Within r2SCAN+rVV10, a bilayer of MoSiGeN4 (N-Ge-N-Mo-N-Si-N from the bottom) on WSi2N4 with its upper layer shifted 7/12 of the cell's long diagonal from AbBcBbA AbBcBbA stacking (sites lettered from the bottom, anions in capitals, strained to a common lattice, AbBcBbA BcCaCcB is at 1/3) (remark: not checked against measurements) is found to have an energy vs. the AbBcBbA BcCaCcB stacking of 11.06 meV per unit cell, a van der Waals gap (distance between facing atomic planes) of 2.974 Å and an electrostatic potential difference (vacuum above minus vacuum below) of 512.7 mV. Within r2SCAN+rVV10, a bilayer of MoSiGeN4 (N-Si-N-Mo-N-Ge-N from the bottom) on MoSi2N4 with its upper layer shifted 7/12 of the cell's long diagonal from AbBcBbA AbBcBbA stacking (sites lettered from the bottom, anions in capitals, strained to a common lattice, AbBcBbA BcCaCcB is at 1/3) (remark: not checked against measurements) is found to have an energy vs. the AbBcBbA BcCaCcB stacking of 7.36 meV per unit cell, a van der Waals gap (distance between facing atomic planes) of 3.038 Å and an electrostatic potential difference (vacuum above minus vacuum below) of -675.3 mV.